Simulation summary

Crystal  Symmetry  Case  Functional  Remark  Result
LuCd3  Cmcm  r2SCAN structure, axes c < a < b  PBEsol + Boltzmann transport with a constant mean free path  not checked against measurements  transverse orbital magnetoresistance Δρ/ρ at Bλ = 100 T nm (averaged over three axes) 2.5 %; transverse orbital magnetoresistance Δρ/ρ at Bλ = 1000 T nm (averaged over three axes) 52 %; longitudinal orbital magnetoresistance Δρ/ρ at Bℓ = 100 T nm, averaged over three axes 1.0 %; longitudinal orbital magnetoresistance Δρ/ρ at Bℓ = 1000 T nm, averaged over three axes 18 %
melt-quenched amorphous InGaZnO₄ (quench rate 3 K/ps)  -  O atom (bonded to 2 Ga and 1 Zn; 2.79 Å from the defect) at an O vacancy holding two H (charge 0; as two H on metals; the missing O was bonded to 1 In, 1 Ga and 2 Zn; nearest metals Ga at 1.9 Å, Zn at 2.2 Å, In at 2.4 Å, Zn at 2.5 Å and Ga at 3.5 Å)  LAK on r2SCAN geometries  such values missed their lab check; a learned potential made the glass  ¹⁷O quadrupolar coupling constant C_Q 4.31 MHz
elementary step SiH₃Br* + * → SiH₃* + Br* on Mo₃Si(110) with Si termination  -  -  optB88-vdW//rev-vdW-DF2  not checked against measurements  reaction energy with each species adsorbed separately -0.03 eV
thermal ALD of Mo on Mo(110) from MoCl5, then H2  -  doses: 10 Pa for 2 s then 100 Pa for 10 s, with 5 s purges  a mean-field microkinetic model on RPBE//rev-vdW-DF2 (worse than guessing on published processes)  this model missed its lab check; no growth of Mo; that may be false, as this functional puts deposition too far uphill  net Mo atom uptake per ALD cycle at 300 °C 0.012 atoms/nm²
am-HfO₂ with 6.7 F per nm² of surface  -  reaction HfI3* + F* + SiI4(g) → HfI4* + SiFI3(g) at a top Hf atom (originally bonded to 5 F and 1 O), in-plane supercell area: 1.19 nm2  ωB97M-V//r2SCAN+rVV10  not checked against measurements; a state may be metastable; one patch of a glass that a learned potential made; the surface is metastable, as it has a lower form  ΔE of ligand uptake -0.39 eV
the gas-phase insertion NbF5 + SiF2 → Nb(SiF3)F4  -  -  ωB97X-D3(BJ)  -  molar reaction entropy ΔrS at T = 298 K and p = 1 bar -152.6 J/(mol K); change in zero-point energy on reaction 8.0 kJ mol⁻¹
MoPt2  Immm  r2SCAN structure, axes a < b < c  r2SCAN + Boltzmann transport with a constant mean free path  this method missed its lab check; the lattice has imaginary phonons at 295 K in one or more functionals; so anisotropic that a polycrystal's value can lie far from the mean  weak-field ordinary Hall coefficient at 295 K with the magnetic field along the a axis 1.66 ×10⁻¹⁰ m³/C; ordinary Hall coefficient R0 at 295 K in a weak field parallel to b (negative for electron-like carriers) 0.174 ×10⁻¹⁰ m³/C; 295 K low-field ordinary Hall coefficient (B along c, electrons negative, holes positive) 1.32 ×10⁻¹⁰ m³/C; orientationally averaged weak-field ordinary Hall coefficient at 295 K 1.05 ×10⁻¹⁰ m³/C
non-crystalline SiO₂ carrying 4.1 OH per nm² of surface  -  Cl atom (in ClHSi; bonded to Si) of the adsorbed product of the step O-H* + O-SiHCl2* → (O)2SiHCl* + HCl (earlier: SiHCl3 binds at O-H and loses Cl as HCl), surface coverage 0.69 nm⁻²  HSE06 ΔSCF on r2SCAN+rVV10 geometries  not checked against measurements; one small patch, and a learned potential made the glass; the surface is metastable, as it has a lower form; the product may have lower forms  Cl 2p3/2 XPS chemical shift referenced to the Cl atom bonded to Si in the free SiHCl₃ molecule -0.62 eV
AlBr adsorbed on Al/Sc-terminated Al3Sc(111)  -  -  optB88-vdW//rev-vdW-DF2  the same calculation in rev-vdW-DF2 missed its lab check on binding energies  free energy of adsorption with harmonic vibrational contributions at 200 °C and 10 Pa -0.78 eV; free energy of adsorption with harmonic vibrational contributions at 300 °C and 10 Pa -0.54 eV; free energy of adsorption with harmonic vibrational contributions at 400 °C and 10 Pa -0.30 eV
Ta(CH₃)₂Cl₂ adsorbate on TaSi₂(10-12), Si-terminated  -  -  rev-vdW-DF2  this method missed its lab check; the surface itself rearranges; some starts fell apart, so it may be short-lived  formation energy relative to Ta(s), CH₄(g), HCl(g) and H₂(g) -1.26 eV
zinc blende SiC  -  Pd interstitial (Pdᵢ), at the chemical-potential limit giving the lowest formation energy, Δμ(Pd) = -0.73 eV (elemental reference)  r2SCAN with HSE06 band edges  a lower state may be missing; not checked against measurements  formation energy at the VBM for charge state +2 6.89 eV; formation energy at the VBM for charge state +1 7.34 eV; formation energy at the VBM for charge state 0 8.47 eV; formation energy with the Fermi level at midgap 8.45 eV
CF₄* on W(110)  -  -  RPBE//rev-vdW-DF2  the same calculation in rev-vdW-DF2 missed its lab check  adsorption energy ΔE_ads (exothermic negative) 0.07 eV; formation energy (gas-phase references: HF, CH₄, H₂) 3.04 eV